First-principles data

| crystal | space group | case | functional | remark | E$_{vac}$ − E$_{F}$ [eV] | expt. |
|---|---|---|---|---|---|---|
| orthorhombic Ti$_{5}$Te | Cmmm | (100) slab, 6.0-Å-thick slab | HSE03 | - | 3.8 | - |
| NaPdTl2F6 | I4/mmm | (100) surface, 5.9 Å film | DFT (PBEsol) | - | 5.2 | - |
| Mn2Ag2AlS6 | - | (010) film, about 10 Å thick (on the ordered crystal's own axes) | DFT (PBEsol) | - | 5.4 | - |
| tetragonal SnV$_{7}$ | I4/mmm | (100) slab, 10.6-Å-thick slab | hybrid DFT (HSE06) | - | 4.5 | - |
| AlCu$_{4}$ | - | thin (110)-oriented layer, approximately 12 Å thick, {210} in cubic notation, with platinum replacing the outermost copper | HISS | - | 4.8 | - |
| orthorhombic CuIrMg$_{3}$ | Cmcm | (100) slab, 8.9-Å-thick slab | r2SCAN+SOC | - | 3.8 | - |
| orthorhombic InAgSr$_{3}$ | Cmcm | (001) slab, 11.3-Å-thick slab | DFT (PBEsol) | - | 2.9 | - |
| BSi2P | I-42d | (110) surface, 8.8 Å film | hybrid DFT (HSE06) | doubtful: the run may have ended in a false, metastable or unconverged electronic or spin state | 4.8 | - |
| tetragonal Cu$_{4}$NiIr | P4/mmm | (101) slab, 10.1-Å-thick slab | hybrid DFT (HSE06) | - | 4.6 | - |
| tetragonal WCo$_{2}$Si$_{2}$ | I4/mmm | (100) slab, 3.5-Å-thick slab | r2SCAN+rVV10 | - | 4.8 | - |
| BiO2 | C2/c | (001) surface, 14.6 Å film | DFT (LDA) | - | 6.8 | - |
| tetragonal Ga$_{2}$In$_{3}$Te$_{5}$ | I4/mmm | (110) slab, 12.1-Å-thick slab | HSEsol | - | 4.6 | - |
| trigonal potassium chromium disulfide | P$\bar{3}$m1 | (11$\bar{2}$0) slab, 3.6-Å-thick slab | DFT (r2SCAN) | - | 3.5 | - |
| (0 0 1)-oriented IrMoTi₃ surface | Cmcm | film thickness 8.8 Å | MS0 | - | 4.5 | - |
| trigonal SnAu$_{2}$In$_{2}$ | P$\bar{3}$m1 | (10$\bar{1}$0) slab, 11.9-Å-thick slab | hybrid DFT (HSE06) | - | 4.1 | - |
| cubic tellurium | Pm$\bar{3}$m | (001) slab, 9.5-Å-thick slab | HSE12s+SOC | doubtful | 4.5 | Te (hexagonal, P3121): work function = 4.95 eV |
| tetragonal InAu$_{4}$Sc$_{5}$ | P4/mmm | (110) slab, 9.5-Å-thick slab | DFT (r2SCAN) | - | 3.8 | - |
| K2Pd2CoS4 | Fmmm | (110) surface, 5.3 Å film | PBEsol+SOC | - | 3.3 | - |
| tetragonal Ag$_{2}$Au$_{4}$Ca | I4/mmm | (101) slab, 12.8-Å-thick slab | DFT (r2SCAN) | - | 4.6 | - |
| monoclinic Mo$_{2}$Sb$_{3}$ | C2/m | (100) slab, 5.9-Å-thick slab | DFT (LDA) | - | 5.1 | - |
| tetragonal Sn$_{5}$As$_{4}$P | I4/mmm | (100) slab, 4.0-Å-thick slab | DFT (PBEsol) | - | 5.0 | - |
| orthorhombic Cr$_{3}$V | Cmcm | (001) slab, 4.0-Å-thick slab | hybrid DFT (HSE06) | - | 4.6 | - |
| orthorhombic SnPd$_{2}$Ca | Pmmn | (100) slab, 11.4-Å-thick slab | DFT (PBEsol) | - | 3.6 | - |
| RhPt2Sn4 | R-3m | (10-11) surface, 7.2 Å film | mBEEF | - | 4.4 | - |